Calculated properties

Within r²SCAN, RbCrP2O5S2 in C2 is found to have a volume per atom of 19.1 A^3/atom. Within r²SCAN, monoclinic Co2 Cu5 La5 in C2/m, monoclinic is found to have a per-atom electron population of the occupied Cu(3d) states of 9.7 and a centre of gravity of the occupied Cu 3d states with respect to the Fermi energy of -3.15 eV. Cs2SeI4 in I4/mmm was studied in r²SCAN+rVV10, where its energy above the ground-state hull equals 54 meV/atom, its cohesive energy of the solid equals 2.44 eV per atom, its density equals 4.07 g/cm³ and its formation enthalpy with spin-orbit coupling equals -0.997 eV per atom. monoclinic Dy2 Na3 Sb1 Te6 in C2/m, monoclinic was studied in r²SCAN+rVV10 shifted to the HSE06 gap (remark: 4f levels left out), where its computed excess of the optical onset over the energy gap equals 0.12 eV, its optical absorption edge at 10 μm⁻¹ (direct transitions only) equals 2.47 eV, its direct-transition absorption coefficient α(589 nm) equals 0.00 per μm and its photovoltaic efficiency limit of a 0.5 μm film from direct optical transitions equals 13.5 %. Within r²SCAN, Sn2GeF6 in P-1 is found to have an electron band mass of 0.91 m_0. hexagonal Rh2 Sn3 Y3 in P-62m, hexagonal was studied in r²SCAN, where its principal component of the electric field gradient at the yttrium site equals 6.39 ×10²¹ V/m², its asymmetry parameter η of the Y EFG tensor equals 0.16, its principal component of the electric field gradient at the rhodium site equals 13.5 ×10²¹ V/m², its asymmetry parameter η of the Rh EFG tensor equals 0.00, its principal component of the electric field gradient at the tin site equals -15.6 ×10²¹ V/m² and its asymmetry parameter η of the Sn EFG tensor equals 0.08. Within r²SCAN+rVV10, monoclinic Ba5 N5 V1 in C2/m, monoclinic is found to have a transport spin polarization of 98 %. Within r²SCAN+rVV10, monoclinic Cs3 Li1 Pu2 S6 in C2/m, monoclinic is found to have an enthalpy of formation of -1.69 eV per atom.